Task: estimate the rev-vdW-DF2 result for ErKTe<sub>2</sub> (space group R-3m).
Answer: heat of formation -1.4 eV atom⁻¹